First-principles data

tetragonal La2Sb [P4/nmm], V_{Sb}⁰, 24-atom cell, La-rich by PET-OMAD-S (machine-learned potential) => E_f 0.36 eV
cubic BiZnTi6 [Pm-3], Bi_{Zn}⁰, 32-atom cell, from the pure elements by optPBE-vdW (remark: doubtful: it includes the strain energy of another functional's geometry) => E_f 0.07 eV
Rh7Ga [Fm-3m], neutral Rh vacancy (next to 12 Rh), 32-atom cell, Ga-rich by hybrid DFT (HSE06) (remark: doubtful: it includes the strain energy of another functional's geometry) => E_f 2.27 eV
tetragonal Al3Ru4B2 [P4/mmm], V_{Al}⁰ (next to 8 Ru), 36-atom cell, from the pure elements by DFT (LDA) (remark: doubtful: it includes the strain energy of another functional's geometry) => E_f 3.84 eV
trigonal AlNiPdHf [P-3m1], Al_{i}⁰, 32-atom cell, from the pure elements by DFT (r2SCAN) (remark: doubtful: a label or description may not fit the structure that was computed) => E_f 0.20 eV
La2CuAl3 [P63/mmc], neutral Al vacancy, 36-atom cell, from the pure elements by DFT (r2SCAN) => E_f 1.85 eV
tetragonal Ag4La3Ba [P4/mmm], La_{Ba}⁰, 32-atom cell, from the pure elements by DFT (r2SCAN) => E_f -0.31 eV
orthorhombic TiSc3N4 [Cmmm], N_{i}⁰, 32-atom cell, from the pure elements by DFT (LDA) (remark: doubtful: it includes the strain energy of another functional's geometry) => E_f 2.34 eV
monoclinic Zn3Hg2Te5 [Cm], Hg_{Te}⁰ (site 3 of 5), 30-atom cell, from the pure elements by PET-OMAD-S (machine-learned potential) => E_f 2.49 eV
tetragonal Al2TeSe4 [I4/m], Te_{Se}⁰, 28-atom cell, from the pure elements by hybrid DFT (HSE06) => E_f 0.62 eV
BiIn2SbTe6 [Cm], neutral Te-on-In antisite (site 2 of 2), 30-atom cell, from the pure elements by PET-OMAD-S (machine-learned potential) (remark: doubtful: it includes the strain energy of another functional's geometry) => E_f 0.74 eV
tetragonal MgCaP [I4/mmm], V_{Mg}⁰, 30-atom cell, from the pure elements by DFT (r2SCAN) => E_f 0.81 eV
NaAlP2Se6, neutral Al-on-Na antisite in a sheet, 40-atom cell, from the pure elements by WC (remark: doubtful: it includes the strain energy of another functional's geometry) => E_f 2.32 eV
triclinic Al11RhLa [P-1], V_{Al}⁰ (next to 9 Al, 2 La and 1 Rh), 26-atom cell, from the pure elements by vdW-DF-cx (remark: doubtful: it includes the strain energy of another functional's geometry) => E_f 0.67 eV
trigonal SnGe10Si [P3m1], Si_{Sn}⁰, 48-atom cell, from the pure elements by rev-vdW-DF2 (remark: doubtful: it includes the strain energy of another functional's geometry) => E_f -0.52 eV
monoclinic AgKRbP [P21/m], Li_{i}⁰, 32-atom cell, from the pure elements by hybrid DFT (HSE06) (remark: doubtful: it includes the strain energy of another functional's geometry) => E_f 1.62 eV